First-principles data

With PBE, we obtain for strontium copper oxide (SrCu2O2) (I41/amd, tetragonal) (-0.8% biaxial strain parallel to (001)) a ΔE vs. the undeformed cell of 0.642 meV/atom and an average in-plane normal stress (+ tensile, − compressive) of -0.694 GPa.

Calculations on LaYAl2O6 (I-42m) with HSE06@PBE yield a computed smallest valence-to-conduction band gap at the same k-point of 5.459 eV.

With PBE, we obtain for CoNiGe2 (Pmc21) a unit-cell edge length a of 3.424 Å, a b-axis length of 5.943 Å, a cell length c of 5.306 Å, a mass per unit volume of 8.087 g/cm3, a mean NN distance of 2.344 Å and a shortest Co nearest-neighbour distance of 2.339 Å.

With r²SCAN, we obtain for NbTaAsP (Imm2, orthorhombic) (+1.6% [010] uniaxial strain, lateral dimensions fixed) a density of states N(E) averaged over approximately EF ± 0.2 eV of 0.137 states/eV per atom, a ΔE vs. the undeformed cell of 4.103 meV/atom and a uniaxial stress (tension positive) of 5.037 GPa.

With PBE, we obtain for NbCu3Se2S2 (Cmm2, orthorhombic) (+1% biaxial strain parallel to (001)) a computed VBM–CBM gap of 1.42 eV.

Calculations on titanium niobium oxide (TiNbO4) (I-4m2, tetragonal) (+0.75% axial strain in the [100] direction) with MACE-MPA-0 (machine-learned potential) yield a ΔE vs. the undeformed cell of 0.233 meV/atom and a uniaxial stress (tension positive) of 0.831 GPa.

With AM05, we obtain for perovskite cesium cadmium fluoride a computed smallest valence-to-conduction band gap at the same k-point of 4.454 eV.

Calculations on bismuth cobalt nickel oxide (Bi2CoNiO6) (P4mm, tetragonal) (+2% [001] uniaxial strain, lateral dimensions fixed) with rev-vdW-DF2 yield a density of states N(E) averaged over approximately EF ± 0.2 eV of 0.471 states/eV per atom, a spin polarisation near the Fermi level of -41.85 %, a largest local magnetic moment (spin contribution) of 0.760 μB, a ΔE vs. the undeformed cell of 1.350 meV/atom and a uniaxial stress (tension positive) of 2.182 GPa.

Calculations on manganese arsenide (Pnma, orthorhombic) with MS2 yield a total magnetic moment per atom of 0.88 μB/atom. When MnAs (NiAs type, P63/mmc) is measured, the saturation moment per atom is 1.7 μB (0 K).

Calculations on intermetallic Co2NiPt3 (P-3m1, trigonal) with PET-OMat-S (machine-learned potential) yield a lowest ω_opt(Γ) (< 0 if imaginary) of -51.70 cm⁻¹.

Calculations on intermetallic Zr2Ta2WRe (C2/m, monoclinic) with r²SCAN yield a density of states N(E) averaged over approximately EF ± 0.2 eV of 0.575 states/eV per atom.

With r²SCAN, we obtain for yttrium platinum tin phosphide (YPt2SnP) (P4/nmm, tetragonal) a heat of formation of -0.93 eV atom⁻¹.